{"compound": "corundum (Al₂O₃)", "system": "Ga-on-Al substitution complexed with a missing Al atom, charge 0, spin 3/2, about C1 symmetry, nucleus: O with 3 Al at 1.85 to 2.06 Å and 1 Ga at 2.05 Å, 2.34 Å from the atom with the most spin", "method": "PBEsol on HSE06 geometries", "remark": "a state with opposed spins is lower; the ground state is unsure", "isotropic ¹⁷O HFCC [MHz]": -7.57, "¹⁷O dipolar hyperfine coupling T (A∥ = a_iso + 2T) [MHz]": -8.35, "nuclear quadrupole coupling constant of ¹⁷O [MHz]": 3.27, "Voronoi atomic spin population ρ [electrons]": 0.154}
{"compound": "baddeleyite-type HfO₂", "system": "N-on-O substitution complexed with a S-on-O substitution, charge 0, spin 1/2, on the O site with 4 Hf at a mean 2.20 Å and the O site with 3 Hf at a mean 2.08 Å, about C1 symmetry, nucleus: O with 3 Hf at 2.02 to 2.23 Å, 4.86 Å from the atom with the most spin", "method": "HSE06 hybrid DFT", "remark": "this charge is never the stable one", "isotropic ¹⁷O HFCC [MHz]": -6.27, "¹⁷O dipolar hyperfine coupling T (A∥ = a_iso + 2T) [MHz]": -4.29, "nuclear quadrupole coupling constant of ¹⁷O [MHz]": 0.98, "quadrupolar asymmetry parameter ηQ": 0.72, "Voronoi atomic spin population ρ [electrons]": 0.026, "net s-electron spin within the atom's projector augmented-wave sphere [electrons]": 0.001}
{"compound": "monoclinic ZrO2", "space_group": "P21/c", "system": "Cl on O's site next to Nb on Zr's site, charge 0, spin 1, on the O site with 3 Zr at a mean 2.09 Å, about C1 symmetry, nucleus: O with 1 Nb at 2.11 Å and 3 Zr at 2.14 to 2.26 Å, 2.11 Å from the atom with the most spin", "method": "PBEsol on HSE06 geometries", "isotropic ¹⁷O HFCC [MHz]": 0.99, "¹⁷O dipolar hyperfine coupling T (A∥ = a_iso + 2T) [MHz]": -2.97, "nuclear quadrupole coupling constant of ¹⁷O [MHz]": -1.03, "Voronoi atomic spin population ρ [electrons]": 0.084}